Calculated properties

formula; space group; system; functional; result
LiTi3N4; C2/m; spin-orbit: if heavy; r2SCAN; "r2SCAN electron-phonon resistivity at 300 K in the lowest-resistivity direction, including any SOC correction 26.39 uOhm cm; resistivity anisotropy ρ_max/ρ_min (r2SCAN, with any spin-orbit correction) 1.39; r2SCAN Ziman electron-phonon resistivity at 77 K, SOC-corrected where applicable 1.87 uOhm cm; temperature coefficient of the phonon-limited resistivity at 300 K 0.473 % per K; τ_Drude (300 K, r2SCAN, SOC-corrected where applicable) 10.7 fs; r2SCAN plasma energy including any spin-orbit correction 3.87 eV"
Li3CaSbO5; P-1; (11-1)-oriented surface; r2SCAN; γ_surf 0.68 J/m2
ordered PbZr0.5Ti0.5O3; R3m; -; HSE06; magnetic moment 0.00 μB per atom
CaNiPd2O6; Cmmm; temperature: 300; Boltzmann equation in PET-MAD, on a structure that the potential relaxed and DFT didn't; "average phonon thermal conductivity at 300 K from Boltzmann transport with an ML potential 29.71 W/m·K; κL along the highest-κL direction (BTE, MLIP, 300 K) 35.37 W/m·K; lattice thermal conductivity along the least conductive direction at 300 K (BTE, machine-learned potential) 24.46 W/m·K; κL anisotropy (max/min) at 300 K from the phonon BTE with an ML potential 1.45; average isotopically pure lattice thermal conductivity at 300 K (BTE, machine-learning potential) 30.55 W/m·K; average fractional linewidth Γ/ω at T = 300 K from the phonon BTE with an ML potential 0.91 %"